Calculated properties

Q: What does HSE06 give for the W_Hf-H_i associate in monoclinic HfO2 in P2_1/c (net spin 2 μB at charge +1 and 1 μB at charge 0, in a metastable form at charge +1) (remark: a lower electronic state was found; such values missed their lab check)?
A: The relaxation energy (charge +1, from the geometry of charge 0) is 2.92 eV and the relaxation energy (charge 0, from the geometry of charge +1) is 2.35 eV.